Simulation summary

Crystal & Case & Functional & Remark & Initial-state Ga 1s binding-energy shift (relative to its element's mean in the defect-free film) [eV] & Initial-state Ga 1s binding-energy shift (relative to the same atom without the defect) [eV] \\
\hline
amorphous ternary oxide containing gallium and zinc in a mole ratio of 1 to 1 & Ga atom (bonded to 4 O; 3.53 Å from the defect) at an O vacancy with one H 2.2 Å away (charge -1; as H on metal; the missing O was bonded to 1 Ga and 3 Zn; the metals nearest to the vacant site are Zn at 1.5 Å, Zn at 1.9 Å, Zn at 2.1 Å, Ga at 2.3 Å and Ga at 3.4 Å) & DFT-r2SCAN & not checked against measurements; a learned potential made the glass; the structure isn't a minimum in HSE06; metals trap two of the electrons; without the cell's charged background, about 0.2 eV higher per unit of positive charge; with the core hole its sign may differ & -0.05 & -0.34 \\
amorphous ternary oxide containing indium and gallium in a mole ratio of 1 to 2 & Ga atom (neighbours O at 1.81, 1.88 and 1.94 Å; H at 1.53 Å; nearest metal Ga at 3.04 Å; 1.53 Å from the defect) at an O vacancy holding two H (charge 0; as two H on metals; the missing O was bonded to 2 Ga; nearest metals Ga at 1.7 Å, Ga at 1.9 Å, Ga at 2.6 Å, In at 3.4 Å and In at 3.5 Å) & DFT-r2SCAN & not checked against measurements; a learned potential made the glass; includes a lasting rearrangement of the glass; with the core hole its sign may differ & 0.21 & 0.07 \\
amorphous ternary oxide containing gallium and zinc in a mole ratio of 2 to 1 & Ga atom (with a share of the trapped electrons; neighbours O at 1.83, 1.97 and 2.00 Å; nearest metal Ga at 2.46 Å; 2.41 Å from the defect) at interstitial H (charge -1; as a hydroxyl; nearest metals Zn at 2.4 Å, Ga at 2.4 Å, Ga at 2.4 Å, Zn at 2.5 Å and Ga at 2.6 Å) & DFT-r2SCAN & not checked against measurements; a learned potential made the glass; metals trap two of the electrons; includes a lasting rearrangement of the glass; without the cell's charged background, about 0.2 eV higher per unit of positive charge; with the core hole its sign may differ & 0.03 & 0.54 \\
amorphous ternary oxide containing gallium and zinc in a mole ratio of 5 to 1 & Ga atom (bonded to 4 O; 3.30 Å from the defect) at an O vacancy (charge +2; the missing O was bonded to 3 Ga; nearest metals Ga at 1.8 Å, Ga at 2.4 Å, Ga at 2.6 Å, Ga at 2.9 Å and Ga at 3.3 Å) & DFT-r2SCAN & not checked against measurements; a learned potential made the glass; includes a lasting rearrangement of the glass; without the cell's charged background, about 0.2 eV higher per unit of positive charge; with the core hole its sign may differ & 0.39 & 0.12 \\
amorphous Ga2O3 & Ga atom (bonded to 4 O; to 5 O without the defect; 2.46 Å from the defect) at an O vacancy (charge +2; the missing O was bonded to 3 Ga; nearest metals Ga at 1.8 Å, Ga at 2.5 Å, Ga at 2.5 Å, Ga at 2.5 Å and Ga at 3.1 Å) & DFT-r2SCAN & not checked against measurements; a learned potential made the glass; includes a lasting rearrangement of the glass; without the cell's charged background, about 0.2 eV higher per unit of positive charge; with the core hole its sign may differ & 0.30 & 0.53 \\
amorphous ternary oxide containing indium and gallium in a mole ratio of 2 to 1 & Ga atom (bonded to 5 O; to 4 O without the defect; 2.58 Å from the defect) at an O vacancy holding one H (charge -1; as H on metal; the missing O was bonded to 2 In and 2 Ga; nearest metals In at 1.6 Å, In at 2.0 Å, Ga at 2.2 Å, Ga at 3.0 Å and Ga at 3.3 Å) & DFT-r2SCAN & not checked against measurements; a learned potential made the glass; it may ionize in a larger cell; metals trap two of the electrons, and in HSE06 such forms are almost never as stable as charge +1; includes a lasting rearrangement of the glass; without the cell's charged background, about 0.2 eV higher per unit of positive charge; with the core hole its sign may differ & -0.15 & -0.25 \\
amorphous ternary oxide containing indium and gallium in a mole ratio of 1 to 5 & Ga atom (bonded to 4 O; 1.90 Å from the defect) at an O vacancy with two H 4.2 and 7.2 Å away (charge +2; as one H on metal and a hydroxyl; the missing O was bonded to 3 Ga; the metals nearest to the vacant site are Ga at 1.9 Å, Ga at 2.2 Å, Ga at 2.3 Å, Ga at 3.0 Å and Ga at 3.0 Å) & DFT-r2SCAN & not checked against measurements; a learned potential made the glass; without the cell's charged background, about 0.2 eV higher per unit of positive charge; with the core hole its sign may differ & 0.43 & 0.48 \\
amorphous phase of In-Ga-Zn-O with 1:3:2 cation stoichiometry & Ga atom (bonded to 5 O; to 6 O without the defect; 3.91 Å from the defect) at interstitial H (charge +1; as a hydroxyl; nearest metals Ga at 2.5 Å, Ga at 2.5 Å, Ga at 3.3 Å, Zn at 3.4 Å and Ga at 3.5 Å) & DFT-r2SCAN & not checked against measurements; a learned potential made the glass; without the cell's charged background, about 0.2 eV higher per unit of positive charge; with the core hole its sign may differ & 0.29 & 0.25 \\
amorphous phase of In-Ga-Zn-O with 1:4:1 cation stoichiometry & Ga atom (bonded to 4 O; 3.54 Å from the defect) at an O vacancy with one H 2.6 Å away (charge -1; as H on metal; the missing O was bonded to 1 In and 2 Ga; the metals nearest to the vacant site are Ga at 1.4 Å, In at 1.9 Å, Ga at 2.1 Å, Zn at 3.1 Å and Ga at 3.4 Å) & DFT-r2SCAN & not checked against measurements; a learned potential made the glass; metals trap two of the electrons, and in HSE06 such forms are almost never as stable as charge +1; without the cell's charged background, about 0.2 eV higher per unit of positive charge; with the core hole its sign may differ & -0.12 & -0.07 \\